MoSSe, two-dimensional crystal by GGA-PBEsol (remark: doubtful) -> electron affinity 3.6 eV